| Crystal | System | Functional | Mean sulfur-molybdenum bond length to the surface [angstrom] | Mean Bader charge of the largest adsorbed fragment of a molecule [e] | Δμ_z of the cell relative to the uninhibited surface, with z along the outward normal and positive meaning positive end outward [e Å] |
|---|---|---|---|---|---|
| bare molybdenum(110) | inhibitor layer of butanethiol (bound by BuSH → C4H9S* + ½ H2), 1.54 nm² cell, 0.7 molecules per nm² | r2SCAN+rVV10 | 2.44 | -0.61 | 0.52 |